{"formula": "ZnO", "sg": "No. 186", "case": "(0001) ESF", "xc": "PBEsol on r²SCAN geometries", "step in an electron's potential energy across the fault (going towards the cation face) [eV]": -0.216}
{"formula": "AlN", "sg": "No. 216", "case": "(111) ESF", "xc": "LDA on r²SCAN geometries", "step in an electron's potential energy across the fault (going towards the cation face) [eV]": 0.485}
{"formula": "SiC", "sg": "No. 186", "case": "(6,2) 2SSF on (0001), 4H polytype, Zhdanov notation read towards the Si face, 2% biaxial compressive strain in the plane", "xc": "PBEsol on r²SCAN geometries", "step in an electron's potential energy across the fault (going towards the cation face) [eV]": -0.208}
{"formula": "BN", "sg": "No. 216", "case": "(111) ESF", "xc": "HSE06 on r²SCAN geometries", "step in an electron's potential energy across the fault (going towards the cation face) [eV]": 0.088}
{"formula": "BAs", "sg": "No. 216", "case": "coherent twin boundary with (111) as the twin plane, rotation twin, in-plane biaxial strain of −2%", "xc": "HSE06 on r²SCAN geometries", "step in an electron's potential energy across the fault (going towards the cation face) [eV]": -0.024}
{"formula": "InSb", "sg": "No. 216", "case": "ISF lying in the (111) plane, 2% in-plane biaxial compression", "xc": "PBEsol on r²SCAN geometries", "step in an electron's potential energy across the fault (going towards the cation face) [eV]": -0.013}
{"formula": "AlSb", "sg": "No. 216", "case": "coherent twin boundary with (111) as the twin plane, rotational twin, ε_xx = ε_yy = +2% (x, y in the twin plane)", "xc": "LDA on r²SCAN geometries", "step in an electron's potential energy across the fault (going towards the cation face) [eV]": 0.008}
{"formula": "InP", "sg": "No. 186", "case": "I3 (T2) fault on the (0001) plane", "xc": "PBEsol on r²SCAN geometries", "step in an electron's potential energy across the fault (going towards the cation face) [eV]": -0.023}
{"formula": "ZnTe", "sg": "F-43m", "case": "intrinsic stacking fault on (111), under 2% compressive biaxial strain in the plane", "xc": "HSE06 on r²SCAN geometries", "step in an electron's potential energy across the fault (going towards the cation face) [eV]": -0.020}
{"formula": "ZnSe", "sg": "F-43m", "case": "intrinsic stacking fault on (111)", "xc": "HSE06 on r²SCAN geometries", "step in an electron's potential energy across the fault (going towards the cation face) [eV]": 0.017}
{"formula": "GaSb", "sg": "F-43m", "case": "coherent twin boundary on (111), a rotation twin, under 2% compressive biaxial strain in the plane", "xc": "LDA on r²SCAN geometries", "step in an electron's potential energy across the fault (going towards the cation face) [eV]": -0.015}
{"formula": "ZnS", "sg": "F-43m", "case": "intrinsic stacking fault on (111), under 3% compressive strain along the plane's normal, counting the work against that constant stress", "xc": "HSE06 on r²SCAN geometries", "step in an electron's potential energy across the fault (going towards the cation face) [eV]": 0.038}